With rev-vdW-DF2 with spin-orbit coupling, we obtain for a 3-layer stack of WSi2N4 in AbBcBbA CaAbAaC AcCbCcA stacking (sites lettered from the bottom, anions in capitals) (remark: not checked against measurements) a CBM weight on layer 2 from the bottom of 0.00 % and a CBM weight on layer 3 from the bottom of 0.00 %. With rev-vdW-DF2 with spin-orbit coupling, we obtain for a stack of MoSe2, MoSe2 and WSe2 (bottom to top) in AbA BcB CbC stacking (sites lettered from the bottom, anions in capitals, strained to a common lattice) (remark: not checked against measurements) a CBM weight on layer 2 from the bottom of 47 % and a CBM weight on layer 3 from the bottom of 9 %. With r2SCAN+rVV10, we obtain for a stack of α-In2Se3-type In2S3 (fourfold side down), α-In2Se3-type In2S3 (fourfold side up) and α-In2Se3-type In2S3 (fourfold side down) (bottom to top) in AbBcA BcAaB AbBcA stacking (sites lettered from the bottom, anions in capitals) (remark: not checked against measurements) a CBM weight on layer 2 from the bottom of 46 % and a CBM weight on layer 3 from the bottom of 43 %. Calculations on a stack of α-In2Se3 (fourfold side up), α-In2Se3 (fourfold side down) and α-In2Se3 (fourfold side down) (bottom to top) in AcBbA BaAcB AbBcA stacking (sites lettered from the bottom, anions in capitals) with r2SCAN+rVV10 (remark: not checked against measurements; rough, as the gap is nearly or fully closed) yield a CBM weight on layer 2 from the bottom of 52 % and a CBM weight on layer 3 from the bottom of 5 %. Calculations on a 3-layer stack of MoSi2N4 in AbBcBbA BcCaCcB CaAbAaC stacking (sites lettered from the bottom, anions in capitals) with rev-vdW-DF2 with spin-orbit coupling (remark: not checked against measurements) yield a CBM weight on layer 2 from the bottom of 0.00 % and a CBM weight on layer 3 from the bottom of 100 %. Calculations on a stack of MoS2, MoS2 and WS2 (bottom to top) in AbA BcB AbA stacking (sites lettered from the bottom, anions in capitals, strained to a common lattice) with r2SCAN+rVV10 (remark: not checked against measurements) yield a CBM weight on layer 2 from the bottom of 0.00 % and a CBM weight on layer 3 from the bottom of 0.00 %. With rev-vdW-DF2 with spin-orbit coupling, we obtain for a 3-layer stack of GaS in AbbA BccB CbbC stacking (sites lettered from the bottom, anions in capitals) (remark: not checked against measurements) a CBM weight on layer 2 from the bottom of 40 % and a CBM weight on layer 3 from the bottom of 28 %. Calculations on a 3-layer MoS2 nanosheet with AbA CaC AbA interlayer registry (sites lettered from the bottom, anions in capitals) with rev-vdW-DF2 with spin-orbit coupling (remark: not checked against measurements) yield a CBM weight on layer 2 from the bottom of 57 % and a CBM weight on layer 3 from the bottom of 22 %. Calculations on a stack of α-In2Se3-type Ga2Se3 (fourfold side up), α-In2Se3-type Ga2Se3 (fourfold side down) and α-In2Se3-type Ga2Se3 (fourfold side down) (bottom to top) in AcBbA BcCaB CaAbC stacking (sites lettered from the bottom, anions in capitals) with rev-vdW-DF2 with spin-orbit coupling (remark: not checked against measurements; rough, as the gap is nearly or fully closed) yield a CBM weight on layer 2 from the bottom of 50 % and a CBM weight on layer 3 from the bottom of 8 %. Calculations on a 3-layer stack of H-MoTe2 in AbA BcB AbA stacking (sites lettered from the bottom, anions in capitals) with rev-vdW-DF2 with spin-orbit coupling (remark: not checked against measurements) yield a CBM weight on layer 2 from the bottom of 39 % and a CBM weight on layer 3 from the bottom of 30 %. With r2SCAN+rVV10, we obtain for a 3-layer stack of WS2 in AbA BcB CaC stacking (sites lettered from the bottom, anions in capitals) (remark: not checked against measurements) a CBM weight on layer 2 from the bottom of 0.00 % and a CBM weight on layer 3 from the bottom of 0.00 %. With HSE06 on r2SCAN+rVV10 geometries, we obtain for WSe2 (3 layers, stacked AbA CaC AcA) (sites lettered from the bottom, anions in capitals) (remark: not checked against measurements) a CBM weight on layer 2 from the bottom of 51 % and a CBM weight on layer 3 from the bottom of 32 %. Calculations on a 3-layer stack of BN in Ab Bc Ab stacking (sites lettered from the bottom, anions in capitals) with HSE06 on r2SCAN+rVV10 geometries (remark: not checked against measurements) yield a CBM weight on layer 2 from the bottom of 64 % and a CBM weight on layer 3 from the bottom of 18 %. Calculations on 3-layer MoSe2 with mixed 3R/2H stacking (AbA BcB CbC) (sites lettered from the bottom, anions in capitals) with HSE06 on r2SCAN+rVV10 geometries (remark: not checked against measurements) yield a CBM weight on layer 2 from the bottom of 47 % and a CBM weight on layer 3 from the bottom of 25 %.